Computed values

At the GGA-PBEsol level, palladium(IV) fluoride (space group Fdd2) (+2.4% biaxial strain in the (001) plane) (remark: without LO-TO splitting) shows an ω$_{max}$(Γ) of 657 cm^-1.
At the GFN1-xTB (tight binding) level, NiCu$_{8}$ (space group I4/mmm) shows a K$_{0}$ of 74 GPa.
At the HSEsol+SOC level, Zn3Al (space group Pm-3m) shows a computed band-gap energy of 0.00 eV.
At the r2SCAN meta-GGA level, Zr$_{2}$TiAu (space group P4/mmm) shows a Debye temperature Θ$_{D}$ from the average sound velocity of 277.9 K.